Computed values

an adlayer of Me-amd on Al/Cu-terminated θ-CuAl2(101), 1.41 nm² cell, Me-amd: N,N'-dimethylacetamidinate; rev-vdW-DF2 (remark: not checked against measurements; the surface itself rearranges; at best metastable in rev-vdW-DF2); adlayer energy of formation normalized per adsorbate, 3.6 adsorbates per nm², reference gases CH$_4$, NH$_3$ and H$_2$: 3.22 eV
Al/Ru-terminated RuAl(110) with an adlayer of Ru atoms, 1.01 nm² cell; RPBE//rev-vdW-DF2 (remark: not checked against measurements); average formation energy per adsorbed species at 1.0 per square nanometre, referred to solid ruthenium: 1.42 eV; average formation energy per adsorbed species at 15.8 per square nanometre, referred to solid ruthenium: 0.39 eV; average formation energy per adsorbed species at 16.8 per square nanometre, referred to solid ruthenium: 0.40 eV